Calculations on a surface Cl atom (bonded to Hf of the adsorbate; level with the adsorbate-free surface's top heavy atom) beside reacted Hf(NMe2)4 (turned into C8H24ClHfN4 (with Cl from the slab, on Si)) on Cl-terminated Si0.5Ge0.5(100)-(2×1) (one Cl per dimer atom) (areal coverage of 0.82 per square nanometer) with r²SCAN+rVV10 (remark: one random arrangement of the alloy; other products may be lower) yield a distance from surface Cl to the bonded Hf atom of the adsorbate of 2.53 Å.